When an O atom (bonded to 4 In; 3.87 Å from the defect) at interstitial H (charge +1; as a hydroxyl; nearest metals In at 2.6 Å, In at 2.6 Å, In at 3.0 Å, Ga at 3.0 Å and Zn at 3.3 Å) in amorphous InGaZnO4 of low density (4.75 g/cm³) is calculated with DFT (r2SCAN) (remark: such values missed their lab check; a learned potential made the glass), the electric quadrupole coupling constant C_Q of the O-17 nucleus is 2.23 MHz and the asymmetry η<sub>Q</sub> of the quadrupole coupling tensor is 0.46.